Computed values

When a nanosheet of indium monosulfide (on the lattice of InSe) is calculated with HSE06 hybrid DFT, the EA is 4.8 eV. We ran GGA-PBE on Na2In2GeS6 (Cc, No. 9) (+0.75% uniaxial strain along [100]) and found that its m_e* is 0.29 m_e. When HfSiC2 (P63mc) (+1.6% biaxial strain in the (0001) plane) is calculated with mBJ (remark: doubtful: the k-points may have missed a band edge, or a crossing of bands), the m_e* is 0.72 m_e. We ran r2SCAN meta-GGA on V2PAsS6 (Cm, No. 8) and found that its computed bandgap is 0.0 eV. We ran rSCAN on a nanosheet of tin(IV) sulfide and found that its EA is 5.2 eV. We ran MACE-MPA-0+D3(BJ) (machine-learned potential) on ordered Sb2Se1.5Te1.5 (Pm, No. 6) and found that its G_VRH is 9.40 GPa and its aggregate Young's modulus Y (VRH) is 24.94 GPa. We ran LAK on ZrMo2TiSi4 (Pmm2) and found that its computed bandgap is 0.0 eV. We ran mBJ on Al3PAs2 (Cc, No. 9) (remark: doubtful) and found that its m_e* is 0.36 m_e.